evGW0@r²SCAN predicts that cotunnite hafnia has a calculated width of the largest electronic gap close to EF of 4.990 eV and a calculated energy of the lowest unoccupied state relative to the highest occupied state of 4.990 eV. Experimentally, HfO2 (phase not stated) has a band gap of 5.65 eV (indirect).
hybrid DFT (HSE06) gives neutral interstitial hydrogen (Hᵢ) in trigonal CsGeO₆I in P312 (27 atoms per supercell) a calculated width of the largest electronic gap close to EF of 1.853 eV, a calculated energy of the lowest unoccupied state relative to the highest occupied state of 1.493 eV, a net magnetic moment of the simulation cell (spin only) of 1 Bohr magnetons and a largest single-site spin moment (m_max) of 0.183 Bohr magnetons.
BEEF-vdW predicts that a sheet of UB2O6 has a calculated width of the largest electronic gap close to EF of 2.433 eV and a calculated energy of the lowest unoccupied state relative to the highest occupied state of 2.433 eV.
hybrid DFT (HSE06) gives a 2D sheet of CaPb₂Br₆ (calcium lead bromide) a calculated width of the largest electronic gap close to EF of 4.011 eV and a calculated energy of the lowest unoccupied state relative to the highest occupied state of 4.011 eV.
hybrid DFT (HSE06) predicts that antimony substituting for tellurium (Sb_Te) in rhombohedral CaGeTe₂ in R3̄m (substituted fraction x = 1/14) has a calculated width of the largest electronic gap close to EF of 1.915 eV and a calculated energy of the lowest unoccupied state relative to the highest occupied state of 0.000 eV.
DFT (r2SCAN) predicts that a neutral Pb vacancy (site 4 of 4) in Pb7Se6Te in P-1 (28-atom cell) has a calculated width of the largest electronic gap close to EF of 0.918 eV and a calculated energy of the lowest unoccupied state relative to the highest occupied state of 0.000 eV.
PBE0 predicts that tetragonal tribarium silicate (Ba₃SiO₅) in I4/mcm has a calculated width of the largest electronic gap close to EF of 5.730 eV and a calculated energy of the lowest unoccupied state relative to the highest occupied state of 5.730 eV.
Hartree-Fock gives cadmium substituting for scandium (Cd_Sc) in thortveitite-type scandium pyrogermanate in C2/m (substituted fraction x = 1/6) (remark: doubtful) a calculated width of the largest electronic gap close to EF of 6.218 eV.